Simulation summary

| Formula | Case | Theory | Remark | Thermochemical threshold energy at 0 K [eV] |
|---|---|---|---|---|
| the gas-phase dissociative electron attachment e⁻ + GeMe2Cl → GeMeCl + CH3⁻ | - | PBE0-D3(BJ)//ωB97X-D3(BJ) | not checked against measurements | 1.84 |
| gas-phase EI fragmentation pathway CH2FCF3 + e⁻ → CF3CH2 + F⁺ + 2e⁻ | parent molecule: 1,1,1,2-tetrafluoroethane | CCSD(T)//ωB97X-D3(BJ) | - | 22.01 |
| the gas-phase dissociative electron attachment e⁻ + Ge(O)Me → GeMe⁻ + O | - | ωB97M-V//ωB97X-D3(BJ) | not checked against measurements | 3.82 |
| electron-induced dipolar dissociation of gaseous MoCl5(OH) into MoCl5⁺ and OH⁻ | - | PBE0-D3(BJ)//ωB97X-D3(BJ) | not checked against measurements | 9.45 |
| electron-impact ion-pair formation from gas-phase POBr3 giving POBr2⁺ and Br⁻ | - | ωB97M-V//ωB97X-D3(BJ) | not checked against measurements | 8.13 |
| gas-phase dissociative ionization e⁻ + V(NMe2)2 → V(NMe2)⁺ + NMe2 + 2 e⁻ | - | B2GP-PLYP-D3(BJ)//ωB97X-D3(BJ) | not checked against measurements | 9.33 |
| gas-phase electron-impact dissociative ionization e + NiBr(NH2) → Ni(NH2)⁺ + Br + 2e | - | r²SCAN-D4//ωB97X-D3(BJ) | not checked against measurements | 11.48 |
| gas-phase NCO⁺ formation via e⁻ + LaCl2(NCO) → LaCl2 + NCO⁺ + 2e⁻ | - | B2GP-PLYP-D3(BJ)//ωB97X-D3(BJ) | not checked against measurements | 17.01 |